First-principles data

Within r²SCAN, Sn3Au5La2 [C2/c] is found to have an electrons per atom (filled shells, La 5d) of 2.1, a band centre from the Fermi level (filled shells, La 5d) of -2.35 eV, an electrons per atom (filled shells, La 4f) of 0.2, a band centre from the Fermi level (filled shells, La 4f) of -1.82 eV, an electrons per atom (filled shells, Au 5d) of 9.6 and a band centre from the Fermi level (filled shells, Au 5d) of -4.88 eV.

Within r²SCAN, RhMg2Ba [Cmcm] is found to have a volume of 26.3 Å³ per atom.

Within r²SCAN, ordered BaZn2In0.5Ga1.5 [P-4m2] is found to have a permittivity at 633 nm (ε1) of -0.31 and a permittivity at 633 nm (ε2) of 17.

Within r²SCAN+rVV10, ordered SnSe1.5S0.5 [Pmn21] is found to have an electron mass (along a) of 0.32 m_e, an electron mass (along b) of 0.32 m_e and an electron mass (along c) of 0.43 m_e.

Ga3Rh2NiHf3 [P-62m] was studied in r²SCAN, where its mean Bader charge (Hf) equals 1.65 e, its mean Bader charge (Ni) equals -0.90 e, its mean Bader charge (Rh) equals -1.67 e and its mean Bader charge (Ga) equals -0.24 e.

PdNi2Se6 [C2/m] was studied in r²SCAN+rVV10, where its elastic constant (C11) equals 66.7 GPa, its elastic constant (C12) equals 52.3 GPa, its elastic constant (C13) equals 51.3 GPa, its elastic constant (C22) equals 161 GPa, its elastic constant (C23) equals 45.3 GPa and its elastic constant (C33) equals 131 GPa.

CaBaSi [Pnma] was studied in HSE06, where its computed least direct gap equals 0.66 eV and its computed band gap with spin-orbit coupling equals 0.66 eV.

In7AuSr2 [P-4m2] was studied in r²SCAN, where its electrons per atom (filled shells, Au 5d) equals 9.7, its band centre from the Fermi level (filled shells, Au 5d) equals -4.51 eV, its electrons per atom (filled shells, In 5s) equals 1.1, its band centre from the Fermi level (filled shells, In 5s) equals -5.89 eV, its electrons per atom (filled shells, In 5p) equals 2.3 and its band centre from the Fermi level (filled shells, In 5p) equals -2.96 eV.